First-principles data

SrPTe3 (space group P21/c), C on P's site by r2SCAN+rVV10 with HSE06 band edges → (−/0) level relative to the valence band maximum 0.53 eV, (−/0) level's depth below the conduction band minimum 1.32 eV